Formula  Space group  Case  Method  Remark  Result
the gas-phase reaction P(nPr)3 → PH(nPr)2 + propene  -  -  transition-state theory on PBE0-D3(BJ)  not checked against measurements  decadic logarithm of k∞ in s⁻¹ at a temperature of 200 °C -18.0; decadic logarithm of k∞ in s⁻¹ at a temperature of 300 °C -12.4; decadic logarithm of k∞ in s⁻¹ at a temperature of 400 °C -8.4
Cu substituting for Al at the Σ3 (112)[1-10] symmetric tilt grain boundary in NiAl with the CsCl structure  -  replacing the most tightly squeezed aluminum atom, one solute atom for every 0.80 nm²  r²SCAN  not checked against measurements  segregation energy relative to a substitutional site in bulk NiAl (negative = favorable segregation) 0.01 eV
tetragonal (P42/nmc) HfO2 co-doped with Al on 12.5% and Ti on 6.25% of the cation sites, with compensating vacancies on 3.12% of the O sites  -  σ = 0, single SQS configuration, Hf26Al4Ti2O62  r2SCAN+rVV10  the tetragonal cell is distorted, and is tetragonal only on average  ECN of Al 4.6; mean bond length at Al sites 1.828 angstrom; ECN of Hf 6.5; mean bond length at Hf sites 2.123 angstrom; ECN of Ti 4.8; mean bond length at Ti sites 1.927 angstrom
isolated He⁰–Y⁰ atom pair  -  for the lowest-energy unrestricted determinant found  scalar-relativistic PBE0  unlike r2SCAN's  number of spin-up minus spin-down electrons with the atoms 0.125 Å apart 3; number of spin-up minus spin-down electrons with the atoms 0.2 Å apart 3; number of spin-up minus spin-down electrons with the atoms 0.25 Å apart 3; number of spin-up minus spin-down electrons with the atoms 0.8 Å apart 1; number of spin-up minus spin-down electrons with the atoms 0.9 Å apart 1
lone H ad-atom on Al(111)  -  -  transition-state theory on r2SCAN+rVV10  this method missed its lab check on barriers; only a scale, as the barrier is under 3 kT  site-to-site jump frequency per path along the easiest direction at 400 °C 1.6e+12 s⁻¹
borophosphosilicate glass (BPSG) with 3 B and 2 P atoms per 14 Si atoms (Si28B6P4O75 cell)  -  reaction Si-O + HF → Si-F + H-O of one molecule with one Si-O bond, breaking one 1.6 Å bond, chosen for its low saddle-point energy, between an attacked Si with 4 O ligands and a leaving O linking 2 Si at an angle of 138°  r2SCAN+rVV10  the glass is a bond-switching model; the highest of 2 saddles  ΔE_ZPE at the TS (vs. free gas + empty glass) -0.03 eV
the aqueous equilibrium [Cu(C2HO4)(H2O)5]⁺ ⇌ [Cu(C2O4)(H2O)4] + H2O + H⁺  -  ligand, in any protonation state: oxalate  PBE0-D3(BJ)/SMD//B3LYP-D4 with 12 explicit outer waters  the same calculation in ωB97M-V/SMD missed its lab check; the method's mean absolute error on like measurements is 2.2 log units  acidity constant pK_a at 25 °C -5.5
LaAlO3 in its perovskite form  -  (001) film at +3% biaxial strain, space group Imma, pseudocubic axes a ≤ b, single domain at 0 K and fixed strain  LDA  not checked against measurements  lowest principal static dielectric constant 23.2; intermediate principal value of the static permittivity tensor 28.6; maximum principal static relative permittivity 39.9
gas-phase addition reaction of MoO2F2 with HCHO giving Mo(HCOO)(OH)F2  -  -  ωB97X-D3(BJ)  -  Hirshfeld charge of the molybdenum atom in the product 0.89 e; Hirshfeld charge of the carbon atom in the product 0.20 e
a-InGaZnO4  -  O atom (bonded to 2 In and 2 Zn; 3.88 Å from the defect) at an O vacancy holding two H (charge +2; as one H on metal and a hydroxyl; the missing O was bonded to 1 Ga and 3 Zn; nearest metals Zn at 1.8 Å, Zn at 1.9 Å, Zn at 2.7 Å, Ga at 3.1 Å and In at 3.4 Å)  LAK on r2SCAN geometries  such values missed their lab check; a learned potential made the glass  electric quadrupole coupling constant C_Q of the O-17 nucleus -1.56 MHz
BeO  P6_3mc, No. 186  γ-line for a rigid shift of 1/3[-12-10] on the (10-10) plane, narrowly spaced planes, interplanar spacing 0.78 Å  r²SCAN  -  modulus of the Burgers vector for this slip 2.691 angstrom
NiSi2 (112) surface  -  fluorite structure, unreconstructed, terrace ending in a whole Si-Ni-Si layer, vicinal to (111), lowest-energy edge termination in PBEsol at midway chemical potentials, whose least coordinated atom is Si with 5 neighbours, stoichiometric  PBEsol  not checked against measurements  work function 4.86 eV
the gas-phase dissociative ionization e⁻ + Sc(NH2)2 → Sc(NH2) + NH2⁺ + 2 e⁻  -  -  r2SCAN-D4//ωB97X-D3(BJ)  not checked against measurements  thermodynamic energy threshold E_thr at 0 K 14.99 eV
Pt  Fm-3m, No. 225  freestanding [110]-oriented nanowire, 1.95 nm in diameter,, longitudinal transport at 300 K, 55 atoms per period  r2SCAN on rescaled PBEsol geometries  not checked against measurements; the k-mesh may miscount a channel  ballistic conductance Gb 51.1 G₀; ballistic conductance normalised to cross-sectional area 1.31 ×10¹⁵ S/m²; ballistic conductance per unit area relative to bulk 0.644; bulk-normalized conductivity (CRTA, same τ as bulk) 0.434
hydrogenated amorphous silicon carbonitride (a-SiCN:H, 21 at.% H, Si46N32C26H28 cell)  -  reaction Si-H + HF → Si-F + H2 of one molecule with one Si-H bond, at one 1.49 Å bond picked as typical, with the attacked Si bonded to H at 1.49, N at 1.80, C at 1.88 and C at 1.96 Å, and the leaving H to 1 Si  PBE0-D3(BJ) on r2SCAN+rVV10 geometries  not checked against measurements; the glass is a bond-switching model; this glass's gap and easiest reactions may be those of defects  energy of the unreacted molecule adjacent to the bond vs. the isolated molecule and guest-free glass -0.50 eV
solid Ga(C8H20N3)H2 (C8H20N3 has SMILES CN(C)CC[N-]CCN(C)C)  -  molecular crystal, space group Pbcn, 4 formula units per primitive cell  PBE0-D4//rev-vdW-DF2  the same calculation in rev-vdW-DF2 missed its lab check on differences between like compounds  static sublimation energy without vibrational contributions 81.2 kJ/mol; sublimation enthalpy at 298 K, estimated as the static lattice energy magnitude minus 2RT 76.2 kJ/mol; DFT-D4 dispersion term in the electronic sublimation energy 80.1 kJ/mol